- ZrTi3V2Si6 [Pm], neutral zirconium-on-vanadium antisite (next to 8 Si, 2 Ti and 2 V), 24-atom host supercell, chemical potentials taken from the elemental phases: HSE06 (remark: doubtful: it includes the strain energy of another functional's geometry) E_f 0.42 eV
- FeNi5B6 [Amm2], neutral iron-on-nickel antisite (site 2 of 3), 36-atom host supercell, chemical potentials taken from the elemental phases: BEEF-vdW (remark: doubtful: it includes the strain energy of another functional's geometry) E_f -0.28 eV
- IrPt2CuAl8 [C222], neutral vacant platinum site (next to 8 Al and 2 Ir), 36-atom host supercell, chemical potentials taken from the elemental phases: r2SCAN E_f 2.03 eV
- Hf2Ge [P-62m], neutral interstitial hydrogen atom, Ge-rich environment, 27 atoms per supercell: r2SCAN E_f -0.56 eV
- Nb2TiMoC4 [I-4m2], neutral titanium-on-niobium antisite (site 2 of 2), 32-atom host supercell, chemical potentials taken from the elemental phases: r2SCAN E_f -0.97 eV
- LaAg2Al2 [P4/nmm], neutral vacant silver site (5-fold site), 40-atom host supercell, chemical potentials taken from the elemental phases: vdW-DF (remark: doubtful: it includes the strain energy of another functional's geometry) E_f 0.45 eV
- Sr7Pd2Ag2 [Imm2], neutral vacant silver site (8-fold site), 33-atom host supercell, chemical potentials taken from the elemental phases: MACE-MPA-0 (machine-learned potential) E_f 0.76 eV
- Hf2Pt3Ni3 [P6_3/mmc], neutral platinum-on-hafnium antisite (site 2 of 2), 48-atom host supercell, chemical potentials taken from the elemental phases: SevenNet-0 (machine-learned potential) E_f 2.56 eV